Formula, Symmetry, Case, Functional, Remark, Result
Zr6GaSi, P-6m2, -, HSE, -, mean density of states in a window of roughly ±0.2 eV centred on EF 0.452 states/eV per atom
MnHfH6, R-3m, -, r2SCAN+rVV10, -, mean density of states in a window of roughly ±0.2 eV centred on EF 0.152 states/eV per atom; degree of spin polarisation around EF -99.37 %; maximum site-projected spin moment 1.038 Bohr magnetons
Zr2InN, P63/mmc, "+2% biaxial strain in the (11-20) plane, other dimensions held", r²SCAN, -, mean density of states in a window of roughly ±0.2 eV centred on EF 0.425 states/eV per atom; strain energy 14.19 meV/atom; average in-plane stress (tensile positive) 6.127 GPa
InAl2BSb4, P3m1, -, TM, -, mean density of states in a window of roughly ±0.2 eV centred on EF 0.132 states/eV per atom
La2NiAg, R3m, -, LDA (VWN), -, mean density of states in a window of roughly ±0.2 eV centred on EF 0.819 states/eV per atom; Fermi-surface average of vF 2.986 10⁵ m/s
Ba2Cd2Au4LiZn, C222, -, OFR2, doubtful, mean density of states in a window of roughly ±0.2 eV centred on EF 0.424 states/eV per atom
Ag2CuAsTe4, I-4, -, PBEsol+D3(BJ), -, mean density of states in a window of roughly ±0.2 eV centred on EF 0.308 states/eV per atom
Pt, Fm-3m, "+2.25% biaxial strain in the (111) plane, other dimensions held", GGA-PBEsol, "doubtful: the average over energy may be far from the value at the Fermi level itself, and can even change the other way", mean density of states in a window of roughly ±0.2 eV centred on EF 1.884 states/eV per atom
Nb6SnBi, Pm-3, -, PBEsol+SOC, -, mean density of states in a window of roughly ±0.2 eV centred on EF 1.224 states/eV per atom
Mg3Y2La, P4/mmm, on the lattice of Mg3Y2Sc, rMS-RPBEl, -, mean density of states in a window of roughly ±0.2 eV centred on EF 1.118 states/eV per atom
Al3Cu2, I4/mmm, at 4 GPa, PBEsol+SOC, -, mean density of states in a window of roughly ±0.2 eV centred on EF 0.338 states/eV per atom
Ru3AlNi2, P3m1, -, GGA-PBEsol, -, mean density of states in a window of roughly ±0.2 eV centred on EF 0.827 states/eV per atom
VMnAl, I4mm, -, DFT-LDA, -, mean density of states in a window of roughly ±0.2 eV centred on EF 0.952 states/eV per atom; Fermi-surface average of vF 2.196 10⁵ m/s
Sc3Cu3SiGe2, P-62m, -, DFT-LDA, -, mean density of states in a window of roughly ±0.2 eV centred on EF 0.177 states/eV per atom
Ti2CuB2, Cmmm, -, r2SCAN+SOC, -, mean density of states in a window of roughly ±0.2 eV centred on EF 0.383 states/eV per atom
Ga4AlN2As3, R3m, -0.5% biaxial strain in the (0001) plane, r2SCAN+D3(BJ), -, mean density of states in a window of roughly ±0.2 eV centred on EF 0.094 states/eV per atom